cubic perovskite KZnF3 (Pm-3m); PBE (remark: without LO-TO splitting); ω_max(Γ): 387 cm^-1; vs lab value: highest zone-centre phonon 440 cm⁻¹ (cubic perovskite, highest of three infrared-active f1u modes, infrared absorption)